Calculated properties

Compound  Case  Method  Remark  ⁶⁷Zn quadrupole coupling constant (C_Q) [MHz]
a-InGaZnO4 at a low density of 5.24 g/cm³  Zn atom (bonded to 3 O; 3.12 Å from the defect) at an O vacancy (charge +2; the missing O was bonded to 1 In, 1 Ga and 1 Zn; nearest metals In at 1.8 Å, Zn at 2.1 Å, Ga at 2.5 Å, Zn at 2.8 Å and Zn at 3.1 Å)  LAK on r2SCAN geometries  such values missed their lab check; a learned potential made the glass; includes a lasting rearrangement of the glass  42.1